Computed values

| Formula | System | Method | Remark | Effective migration barrier over 10 Å, measured from the lowest site [eV] |
|---|---|---|---|---|
| single Zn atom inserted into an amorphous SiN:H network with 20 at.% H | charge 0, mean over cells | r2SCAN meta-GGA | not checked against measurements; the glass is a bond-switching model; a lower path may be missing; the guest binds to a flaw of the glass in some cells | 2.34 |
| an extra Pb atom in amorphous InGaZnO4 | charge +2, mean over cells | HSE06 on r2SCAN geometries | not checked against measurements; a learned potential made the glass; a lower path may be missing | 2.94 |
| an extra Mo atom in amorphous GeO2 | charge 0, mean over cells | DD-PBE0 on r2SCAN geometries | not checked against measurements; a learned potential made the glass; a saddle is unconfirmed; a lower path may be missing | 8.22 |
| an extra Ru atom in amorphous Nb2O5 | charge +3, mean over cells | HSE06 on r2SCAN geometries | not checked against measurements; a learned potential made the glass | 2.31 |
| single interstitial Cu atom in a-MgSiO3 | charge 0, mean over cells | DD-PBE0 on r2SCAN geometries | not checked against measurements; a learned potential made the glass | 1.86 |
| Ru interstitial in carbon-doped oxide (SiCOH) with CH3:Si = 2:3 | charge 0, mean over cells | r2SCAN meta-GGA | not checked against measurements; the glass is a bond-switching model; a saddle is unconfirmed; a lower path may be missing; an electronic state is unsure | 3.39 |
| an extra Pb atom in amorphous Al2O3 | charge +2, mean over cells | HSE06 on r2SCAN geometries | not checked against measurements; a learned potential made the glass; a lower path may be missing | 4.47 |
| an extra Ca atom in amorphous Al2O3 | charge +2, mean over cells | r2SCAN+rVV10 on r2SCAN geometries | not checked against measurements; a learned potential made the glass; may be too low, as a lower state was found | 4.05 |
| single interstitial Mo atom in a-Nb2O5 | charge 0, mean over cells | r2SCAN+rVV10 on r2SCAN geometries | not checked against measurements; a learned potential made the glass | 2.64 |
| an extra Ru atom in amorphous La2O3 | charge +2, mean over cells | r2SCAN meta-GGA | not checked against measurements; a learned potential made the glass; a lower path may be missing; a saddle is unconfirmed; may be too low, as a lower state was found | 5.42 |
| an extra Ru atom in amorphous AlN | charge 0, mean over cells | r2SCAN+rVV10 on r2SCAN geometries | not checked against measurements; a learned potential made the glass; charge or spin leaves the guest in some cells | 3.42 |
| calcium interstitial in hydrogenated SiCN glass, 39 at.% hydrogen | charge 0, mean over cells | r2SCAN meta-GGA | not checked against measurements; the glass is a bond-switching model; a lower path may be missing | 2.58 |
| an extra Cu atom in amorphous GeS2 | charge +1, mean over cells | PBEsol on r2SCAN geometries | not checked against measurements; a learned potential made the glass; the guest binds to a flaw of the glass in some cells | 0.81 |
| atomic K incorporated interstitially in a-C:H ([H] = 36 at.%) | charge 0, mean over cells | r2SCAN+rVV10 on r2SCAN geometries | not checked against measurements; the glass is a bond-switching model; charge or spin leaves the guest in some cells; an electronic state is unsure | 1.55 |
| single interstitial Ir atom in a-Al2O3 | charge +1, mean over cells | HSE06 on r2SCAN geometries | not checked against measurements; a learned potential made the glass; a lower path may be missing; a saddle is unconfirmed | 3.32 |
| an extra Mg atom in amorphous TiO2 | charge +2, mean over cells | DD-PBE0 on r2SCAN geometries | not checked against measurements; a learned potential made the glass | 2.33 |
| an extra Co atom in amorphous HfSiO4 | charge 0, mean over cells | DD-PBE0 on r2SCAN geometries | not checked against measurements; a learned potential made the glass; charge or spin leaves the guest in some cells; an electronic state is unsure | 1.23 |
| single interstitial Cu atom in a-La2O3 | charge +1, mean over cells | HSE06 on r2SCAN geometries | not checked against measurements; a learned potential made the glass; a lower path may be missing | 2.48 |
| borosilicate glass with 4 B per 15 Si and one extra Ru atom | charge 0, mean over cells | PBEsol on r2SCAN geometries | not checked against measurements; the glass is a bond-switching model | 1.26 |
| single interstitial In atom in a-Ta2O5 | charge +3, mean over cells | HSE06 on r2SCAN geometries | not checked against measurements; a learned potential made the glass | 2.11 |
| single interstitial Ca atom in a-Si3N4 | charge 0, mean over cells | r2SCAN+rVV10 on r2SCAN geometries | not checked against measurements; a learned potential made the glass; the guest binds to a flaw of the glass in some cells; an electronic state is unsure; a lower path may be missing | 5.22 |
| an extra Cu atom in hydrogenated amorphous silicon carbonitride (SiCN:H) with 39% H | charge 0, mean over cells | DD-PBE0 on r2SCAN geometries | not checked against measurements; the glass is a bond-switching model | 1.37 |
| an extra Ca atom in amorphous sp²-bonded BN | charge 0, mean over cells | DD-PBE0 on r2SCAN geometries | not checked against measurements; the glass is a bond-switching model; the guest binds to a flaw of the glass in some cells; a lower path may be missing | 3.11 |
| lithium interstitial in hydrogenated SiCN glass, 21 at.% hydrogen | charge 0, mean over cells | DD-PBE0 on r2SCAN geometries | not checked against measurements; the glass is a bond-switching model; charge or spin leaves the guest in some cells; the guest binds to a flaw of the glass in some cells | 1.29 |
| single interstitial Cu atom in a-ZrSiO4 | charge +2, mean over cells | DD-PBE0 on r2SCAN geometries | not checked against measurements; a learned potential made the glass | 2.09 |
| single interstitial Ru atom in a-Si2N2O | charge 0, mean over cells | PBEsol on r2SCAN geometries | not checked against measurements; a learned potential made the glass; the guest binds to a flaw of the glass in some cells | 3.03 |
| single Zn impurity in phosphosilicate glass at 1 P : 8 Si | charge 0, mean over cells | PBEsol on r2SCAN geometries | not checked against measurements; the glass is a bond-switching model; an electronic state is unsure | 1.80 |
| single interstitial Cu atom in a-ZrO2 | charge +1, mean over cells | HSE06 on r2SCAN geometries | not checked against measurements; a learned potential made the glass | 2.19 |
| single interstitial In atom in a-InGaZnO4 | charge +3, mean over cells | r2SCAN+rVV10 on r2SCAN geometries | not checked against measurements; a learned potential made the glass; a lower path may be missing | 2.87 |
| added sodium atom in amorphous SiOₓ at x = 1.75 | charge +1, mean over cells | HSE06 on r2SCAN geometries | not checked against measurements; the glass is a bond-switching model | 0.64 |
| single interstitial Li atom in a-Ta3N5 | charge +1, mean over cells | PBEsol on r2SCAN geometries | not checked against measurements; a learned potential made the glass; a lower path may be missing | 1.92 |
| single interstitial La atom in a-Ga2O3 | charge +3, mean over cells | PBEsol on r2SCAN geometries | not checked against measurements; a learned potential made the glass | 4.23 |